DFT results

* Co8 Fe4 Ga1 Ge3 in R3̄m, No. 166: r2SCAN meta-GGA net magnetic moment 1.44 μB per atom
* Co1 Ge1 In2 O6 in R3, No. 146: HSE06 hybrid DFT calculated band gap 2.57 eV
* Cl6 Cs3 In1 K2 in C2/m, No. 12: r2SCAN+SOC valence spin splitting 0.00 meV, valence spin splitting coefficient α 0.00 eV Å, conduction spin splitting 0.00 meV, conduction spin splitting coefficient α 0.00 eV Å
* Br1 H1 Pb1 Se1 in C2/m, No. 12: r2SCAN+rVV10 electron mass (at 4° from [10−1]) 0.37 m_e, electron mass (along b) 0.42 m_e, electron mass (at 19° from [101]) 3.0 m_e
* Ni2 Pt1 Ta1 in I4̄m2, No. 119: r2SCAN meta-GGA volume 13.3 Å³ per atom
* Nb1 Ru1 Ta3 in C2/m, No. 12, Mössbauer signal from 99Ru nuclei: r2SCAN meta-GGA isomer shift against Ru metal (Ru) 0.00 mm/s, quadrupole coupling (Ru) -0.33 mm/s, field gradient Vzz (Ru) -4.25 ×10²¹ V/m², field gradient's asymmetry (Ru) 0.01
* B1 Ca1 Ir2 Zn2 in P4/mmm, No. 123: r2SCAN meta-GGA formation energy -0.52 eV per atom
* Br8 Ga2 Mn1 in C2/m, No. 12: r2SCAN+U+rVV10 formation energy -1.01 eV per atom
* Ba3 S4 Sn1 in Pm3̄m, No. 221: r2SCAN shifted to the HSE06 gap+SOC direct absorption at 589 nm 17 per μm, efficiency of an ideal solar cell 0.5 μm thick by direct absorption 27.6 %
* ErSnGe in Cmcm: r2SCAN meta-GGA states at Fermi level with spin-orbit coupling 0.40 per eV per atom
* Ca1 Cl8 Np2 in C2/m, No. 12: r2SCAN+rVV10 formation energy -2.56 eV per atom
* Ca1 In1 Mg2 in Pmmn, No. 59: r2SCAN meta-GGA field gradient Vzz (Ca) 0.37 ×10²¹ V/m², field gradient's asymmetry (Ca) 0.17, quadrupole coupling size (Ca) 0.365 MHz, highest NQR line (Ca) 0.078 MHz, field gradient Vzz (Mg) 0.81 ×10²¹ V/m², field gradient's asymmetry (Mg) 0.01